Simulation summary

ZrHfN2 [P-6m2], on the lattice of ZrTiN2; LDA (VWN); average DOS within approximately ±0.2 eV of the Fermi level 0.228 states/eV per atom
PbSnPBi [R3m]; DFT-r2SCAN; average DOS within approximately ±0.2 eV of the Fermi level 0.387 states/eV per atom; average Fermi velocity 7.408 10⁵ m/s
CsInO2 [P63/mmc]; DFT-PBE; mh* (harmonic average over directions) 0.884 m₀
AlGaZnSe4 [I-4], at 0.5 gigapascals; DFT-PBEsol; softest optical mode frequency at q = 0 (negative if unstable) 78.61 cm^-1; average electronic part of the relative permittivity 7.305; polarization-averaged long-wavelength refractive index 2.703; birefringence n∥ − n⊥ relative to the optic axis 0.022
Si5C7 [Cm], ε_biax = +1% in the (010) plane, all other strains zero; SevenNet-l3i5 (machine-learned potential); total energy per atom referenced to zero strain 1.732 meV atom⁻¹; ⟨σ∥⟩ (tension positive) 2.507 GPa
CoIrSi4 [R-3m], at 16 gigapascals; LAK; average volume per atom 13.0 Å³/atom
BiSbNb2Cl16 [C2], under uniaxial strain of +3% in the [010] direction, other dimensions fixed; PBE+D3(BJ); total energy per atom referenced to zero strain 0.599 meV atom⁻¹; uniaxial stress (tension positive) 0.410 GPa
ordered Mg0.5Cd0.25Zn0.25O [Pm], (001)-plane biaxial strain: -1%; DFT-PBE; computed Eg (direct) 1.220 eV
ordered Hf0.5Zr0.5S1.75Se0.25 [Cm]; DFT-r2SCAN; volumetric mass density 4.910 g/cc; ⟨dNN⟩ 2.557 angstrom; lattice constant a 12.75 angstrom; b-axis length 7.369 angstrom; c 7.405 angstrom; angle β between the conventional lattice vectors a and c 125.0 deg
VTaC2 [P4/mmm]; DFT-r2SCAN; average volume per atom 10.2 Å³/atom
TaTiO4 [P-4m2]; DFT-PBEsol; net spin moment 0.15 μB per atom
ordered Ga0.2Al0.8As [I-4]; DFT-PBE; formation energy per atom -0.46 eV atom⁻¹
GaTe, sheet, +6% uniaxial strain in its plane, at right angles to a shortest lattice vector; DFT-PBE; ⟨dNN⟩ 2.598 angstrom; thickness d from the bottommost to the topmost atom 4.928 angstrom; distance from gallium to the closest atom in its first coordination shell 2.477 angstrom; longest center-to-vertex distance in the Ga coordination polyhedron 2.774 angstrom; transverse in-plane strain ε_trans -0.935 %
ScAlO3 (scandium aluminate) [R3c]; revPBE; computed Eg (direct) 4.905 eV
CoFeB [Pbcm]; DFT-PBE; average volume per atom 8.9 Å³/atom
PbGe [F-43m], under uniaxial strain of +1.6% in the [111] direction, other dimensions fixed; DFT-PBEsol; average DOS within approximately ±0.2 eV of the Fermi level 0.170 states/eV per atom; average Fermi velocity 8.101 10⁵ m/s; total energy per atom referenced to zero strain 1.914 meV atom⁻¹; uniaxial stress (tension positive) 1.294 GPa